Calculated properties

| compound | symmetry | theory | remark | energy of mixing ΔE_mix (reference states: TlGaF6 and TlGaCl6, both in space group R-3) [meV/atom] |
|---|---|---|---|---|
| TlGaCl2F4 | C2/m | rev-vdW-DF2 | doubtful: it includes the strain energy of another functional's geometry | 8.621 |